{"formula": "Y2IrNi3", "sg": "R-3m, #166", "case": "neutral V_Ir center, 24-atom supercell, referenced to the pure elements", "xc": "LAK", "remark": "doubtful: it includes the strain energy of another functional's geometry", "formation energy [eV]": 3.15}